First-principles data

compound & system & functional & remark & result \\
\hline
Ge(111), with one H on each top Ge atom & etch step (*Ge)GeH2(OH) + H2O(g) → *GeH + GeH2(OH)2(g) (H2O breaking the last Ge-Ge back bond), 1.25 nm² cell & transition-state theory on HSE06-D3(BJ)//r²SCAN+rVV10 with a CCSD(T) cluster correction & r2SCAN+rVV10 missed its lab check on barriers & log₁₀[r(1 Torr, 25 °C)/s⁻¹] for reaction from the gas phase (r per free site) -23.5; log₁₀[r(1 Torr, 250 °C)/s⁻¹] for reaction from the gas phase (r per free site) -12.5; log₁₀[r(1 Torr, 600 °C)/s⁻¹] for reaction from the gas phase (r per free site) -6.5; base-10 logarithm of the first-order rate constant in s⁻¹ for reaction of the adsorbed reactant at 25 °C -18.0; base-10 logarithm of the first-order rate constant in s⁻¹ for reaction of the adsorbed reactant at 250 °C -5.5 \\
otherwise unpassivated AlN(10-10) surface & reaction SiH4(g) + NH2* → NH(SiH3)* + H2(g) (exchange with a surface group; the two bonds swap partners) at a surface Al atom, a neighbouring N bears H, 1.23 nm² cell & transition-state theory on HSE06-D3(BJ)//r²SCAN+rVV10 & not checked against measurements; other bonds change too & log10 of the gas-surface reaction rate in s⁻¹ per free site at a reactant gas pressure of 1 Torr and 1100 °C -1.2; log10 of the gas-surface reaction rate in s⁻¹ per free site at a reactant gas pressure of 1 Torr and 1350 °C -0.7; log10 of the gas-surface reaction rate in s⁻¹ per free site at a reactant gas pressure of 1 Torr and 1600 °C -0.2; log₁₀ of the first-order rate constant for reaction from the adsorbed state, in s⁻¹, at 1100 °C 7.5; log₁₀ of the first-order rate constant for reaction from the adsorbed state, in s⁻¹, at 1350 °C 8.4; log₁₀ of the first-order rate constant for reaction from the adsorbed state, in s⁻¹, at 1600 °C 9.0 \\
H-covered GaN(000-1) & reaction SiH2(g) + H* → SiH3* (insertion in a surface bond) at a surface N atom, H on three top atoms in four, 1.05 nm² cell & transition-state theory on ωB97M-V//r²SCAN+rVV10 & not checked against measurements; a structure isn't fully relaxed & log10 of the gas-surface reaction rate in s⁻¹ per free site at a reactant gas pressure of 1 Torr and 1100 °C 1.2 \\
alpha-cristobalite SiO2 (101) surface, single silanol coverage 4.9 /nm² & reaction O-AlMeCl* + NH3 → O-AlCl(NH2)* + CH4 (co-reactant's ligand exchange; following O-H* + AlMe2Cl → O-AlMeCl* + CH4; the grafted Al is bonded to one O and one OH of the surface), 1.63 nm² cell & transition-state theory on RPBE//r²SCAN+rVV10 & r2SCAN+rVV10 missed its lab check on barriers & log10 of the gas-surface reaction rate in s⁻¹ per free site at a reactant gas pressure of 1 Torr and 300 °C -2.0; log10 of the gas-surface reaction rate in s⁻¹ per free site at a reactant gas pressure of 1 Torr and 400 °C -1.5; log₁₀ of the first-order rate constant for reaction from the adsorbed state, in s⁻¹, at 100 °C -5.5; log₁₀ of the first-order rate constant for reaction from the adsorbed state, in s⁻¹, at 200 °C -1.9; log₁₀ of the first-order rate constant for reaction from the adsorbed state, in s⁻¹, at 300 °C 0.5; log₁₀ of the first-order rate constant for reaction from the adsorbed state, in s⁻¹, at 400 °C 2.1 \\